PBEsol on HSE06 geometries run on monoclinic HfO₂ [P2₁/c, #14], Pb_Hf, charge -1, spin 1/2, about C1 symmetry, nucleus: O with 2 Hf at 1.99 to 2.08 Å and 1 Pb at 2.16 Å, 2.16 Å from the atom with the most spin (remark: this charge is never the stable one) finished: isotropic ¹⁷O hyperfine coupling a = -50.1 MHz, axial ¹⁷O hyperfine coupling b (A∥ = a + 2b) = -15.4 MHz, quadrupole coupling eQVzz/h of ¹⁷O = -1.85 MHz, net spin on the atom (in its Voronoi cell) = 0.098 electrons